Computed values

- reaction Al(C2H5)2(MeCp)* → Al(C2H5)2* + (MeCp)* on Al/Sc-terminated Al3Sc(111): RPBE//rev-vdW-DF2 activation energy from the adsorbed reactant 0.11 eV, transition-state level on the energy profile, with the gas-phase reactant as zero 0.20 eV
- Ca,O-codoped wurtzite AlN with 2.08% of the cation sites occupied by Ca and 2.08% of the anion sites by O, σ = 0, single SQS configuration, Al47CaN47O: PBEsol longitudinal acoustic velocity along c (open circuit) 10.62 km s⁻¹
- SiH2OH/Mo(111) adsorption system: optB88-vdW//rev-vdW-DF2 (remark: the same calculation in rev-vdW-DF2 missed its lab check) formation energy taking H2O(g), SiH4(g) and H2(g) as reference states -3.25 eV
- wurtzite AlN co-doped with Zn (16.7% of cation sites) and Zr (16.7% of cation sites), film orientation (0001), +3% biaxial strain, Al32Zn8Zr8N48 simulation cell, one quasi-random structure: LDA (remark: not checked against measurements) unit-cell edge length a 3.296 Å, lattice constant c 4.844 Å
- the reaction CH2CCH2* → CH2CCH* + H* on Cu(111): rev-vdW-DF2 (remark: not checked against measurements) reaction energy with each species adsorbed separately 0.16 eV
- OH-terminated α-cristobalite SiO2(101) bearing 4.9 single Si–OH groups per square nanometer, surface O atom (bonded to H and Si, and to In of the adsorbate; donating an H bond to O; 0.1 Å below the adsorbate-free surface's top heavy atom) beside intact adsorbed InCl3, surface concentration Γ = 0.61 nm⁻²: r²SCAN+rVV10 d(O–H) 0.98 Å, d(O–Si) 1.68 Å, length of the O-In bond to the adsorbed species 2.21 Å, H···acceptor distance of the hydrogen bond donated to O 2.05 Å
- (103)[010] symmetric tilt GB of C11b MoSi2 with an interstitial N solute, one solute per 0.99 nm² of boundary area: r²SCAN (remark: not checked against measurements) most negative segregation energy from an interstitial site in bulk MoSi2 (negative if segregation is favoured) -1.38 eV
- a-InGaZnO4 cooled at a rate of 3 × 10¹² K/s, O atom (bonded to 1 In and 2 Ga; 3.05 Å from the defect) at an O vacancy holding one H (charge -1; as H on metal; the missing O was bonded to 1 In, 1 Ga and 1 Zn; nearest metals In at 1.7 Å, Ga at 1.8 Å, Zn at 2.1 Å, Zn at 2.8 Å and Ga at 3.1 Å): HSE06 on r²SCAN geometries (remark: such values missed their lab check; a learned potential made the glass; metals trap two of the electrons, and in HSE06 such forms are almost never as stable as charge +1) C_Q (e²qQ/h) of ¹⁷O 5.09 MHz
- one B atom on free-standing monolayer h-BN with a divacancy, at the transition state for permeation: HSE06-D3(BJ) on r²SCAN+rVV10 geometries (remark: changing places with one of the sheet's atoms may be far easier) M_tot (spin) 1 μB, calculated E_gap(Γ) for a sheet supercell of 70 atoms 1.75 eV
- Se_S in free-standing monolayer GaS: dielectric-dependent range-separated hybrid r²SCAN (remark: the defect holds the carrier little better than the perfect sheet does; such values missed their lab check) ε(+/0) − Ev 0.23 eV, Ec − ε(+/0) 4.06 eV, position of the +1/0 defect transition level relative to E_vac -7.11 eV, ε(0/2−) − Ev 4.44 eV, Ec − ε(0/2−) -0.14 eV, position of the 0/-2 defect transition level relative to E_vac -2.90 eV
- amorphous MgSiO3 network, reaction Mg-O + HF → Mg-F + H-O of one molecule with one Mg-O bond, at one representative 2.03 Å Mg–O bond, attacked Mg coordinated by 5 O, leaving O by 1 Si and 2 Mg at 121° and 124° to that bond: r²SCAN+rVV10 (remark: a learned potential made the glass; other bonds change too; the molecule falls apart with no barrier; the attacked bond doesn't fully break) change in zero-point energy on reaction (from the free molecule and the empty glass) 0.12 eV
- the gas-phase dissociative ionization e⁻ + GeI4 → GeI3 + I⁺ + 2 e⁻: ωB97M-V//ωB97X-D3(BJ) (remark: not checked against measurements) thermodynamic threshold energy at 0 K 12.52 eV
- NH2 adsorbed on amorphous HfO2 with 6.7 OH per nm², coverage 0.84 per nm², reacted: NH3 (with H from the surface, on Hf): RPBE-D3//r²SCAN+rVV10 (remark: not checked against measurements; one small patch, and a learned potential made the glass; other products may be lower) adsorption energy with surface reaction, referenced to the gas-phase molecule (exothermic negative) -1.18 eV
- gas-phase dissociation TeMe(CF3) → Te(CF3) + CH3: ωB97M-V//ωB97X-D3(BJ) (remark: not checked against measurements) BDE(0 K) 2.33 eV
- α-Al2O3 (R-3c), interstitial Cu, in its lowest form at each charge: DD-r²SCAN (remark: the supercell may bias an open shell's anisotropy; not checked against measurements) ∂E^f/∂ε_biax, (001) plane, tensile ε > 0, q = +2, EF = VBM 21 meV/%, lowest slope of formation energy vs. tensile strain among defect orientations, uniaxial stress along [100], charge +2, Fermi level at the valence band maximum -6 meV/%, strain coefficient of the formation energy (tension positive) for uniaxial loading along [100] with free lateral relaxation, most positive over orientations, charge +2, Fermi level at EV 31 meV/%
- clean (0001) surface of ruthenium, reaction [C4H9S]* + HfCp2Cl2 → Cl* + [C4H9S]Hf(C5H5)2Cl (HfCp2Cl2 = dichlorobis(cyclopentadienyl)hafnium) at a full inhibitor layer of butanethiol (bound by BuSH → C4H9S* + ½ H2; 5.7 per nm²), less one molecule per cell,, 1.57 nm² slab cell, gas phase at 10 Pa: transition-state theory on rev-vdW-DF2//r²SCAN+rVV10 (remark: not checked against measurements; a higher saddle may lie on the way; from a constrained structure, not a true saddle; with estimated vibrations) lg(k/s⁻¹) for the reaction starting from the adsorbed state, 250 °C -20.6
- clean (110) surface of tungsten, reaction AlMe3 → AlMe2* + Me* (AlMe3 = trimethylaluminium) at a full inhibitor layer of bis(dimethylamino)dimethylsilane (bound by SiMe2(NMe2)2 → SiC4H12N* + C2H6N*; 1.3 per nm²), 1.48 nm² slab cell, gas phase at 10 Pa: transition-state theory on optB88-vdW//r²SCAN+rVV10 (remark: not checked against measurements; from a constrained structure, not a true saddle; the product can fall back, so it assumes a further step that takes 1 s; the top may be a constrained point on the way into the layer; with estimated vibrations) log10 of the site-normalised net rate (s⁻¹) at 150 °C, parallel reactions not considered -10.3, log10 of the site-normalised net rate (s⁻¹) at 250 °C, parallel reactions not considered -11.2, log10 of the site-normalised net rate (s⁻¹) at 350 °C, parallel reactions not considered -11.8
- alpha-GeTe (R3m), Sc on Ge's site: DD-RSH-CAM + a hydrogenic model with r²SCAN's band mass (remark: spin-orbit coupling matters here, and is left out; less sure for a partly filled d or f shell; this method missed its lab check) ε(+/0) − Ev 0.55 eV, Ec − ε(+/0) 0.00 eV
- Y in place of Hf paired with a vacancy of O at the 180° domain wall on (010) in polar orthorhombic (Pca21) Hf0.5Zr0.5O2, with the tetragonal pattern reversed and the polar layers in register, which is locally Pbca, cations ordered in planes that alternate along c, charge +1, defect at (0, 0, 0) and (0.25, -0.25, -0.25) of the non-polar parent's cell, 3-fold O site, one defect per 53 Å² of wall, wall moving with oxygen crossing the cation plane: r²SCAN on r²SCAN+rVV10 geometries (remark: not checked against measurements; the defect partly reverses its neighbours; the defect changes its form as the wall passes; a layer can be half reversed, so the wall's places are only nominal; the defect's form is only metastable; a lower path may be missing; a well on the path isn't counted; an upper bound; uncorrected for its images' field, which can attract the wall) activation energy for the domain wall to step through the defect (easier direction) 1.237 eV, energy barrier for the domain wall to step through the defect in the harder direction 1.256 eV, overall DW propagation barrier across the defect site (easier direction) 1.305 eV, highest overall energy barrier for domain-wall motion past the defect in the harder direction 1.413 eV
- one Li atom on a free-standing 1H-MoSe2 sheet with a MoSe3 vacancy complex cut from the top side, three Se neighbours of the missing Mo being absent, adsorbed state for incidence from below: r²SCAN+rVV10 Bader partial charge of lithium 0.90 e, m_Hirshfeld(Li) 0.01 μB, total spin moment of the cell 1 μB, minimum Li–Se distance 2.48 Å, minimum Li–Mo distance 2.96 Å
- wurtzite Al0.67Sc0.33N with B on 16.7% of the cation sites, (0001) film at -2% biaxial strain, one quasi-random Al24Sc16B8N48 cell: r²SCAN (remark: the same calculation in r2SCAN+rVV10 missed its lab check) high-frequency dielectric constant perpendicular to the c axis 5.28, high-frequency dielectric constant parallel to the c axis 5.34
- m-O2Zr, Co_Zr, total magnetic moment 4 μB for q = -1 and 3 μB for q = -2: HSE06 (remark: the host also self-traps holes; such barriers missed their lab check, and real ones can be far lower) activation barrier for capture of a hole at charge -2, Marcus model 0.30 eV
- perovskite SrTiO3 with 1 Sr replaced by La and 1 O by N in a supercell of 4 formula units, energetically preferred among sampled configurations, mechanically free, P1 structure: r²SCAN+rVV10 (remark: not checked against measurements) average Sr bond length 2.724 Å, minimum Sr bond distance d_min 2.535 Å, effective co-ordination number of strontium 10.8, maximum Sr displacement from the ideal position 0.05 Å, average La bond length 2.655 Å, minimum La bond distance d_min 2.512 Å
- initially bare TiN(100), then modified (N replaced by 3 F: 2.8 per nm²), recoil ejection of F from the surface, F recoil perpendicular to and away from the surface, outermost site, 2 F–Ti surface bonds, cell area 0.71 nm², 0 K: r²SCAN+rVV10 on r²SCAN geometries (remark: not checked against measurements) unrelaxed removal energy of neutral F (all atoms fixed) 6.82 eV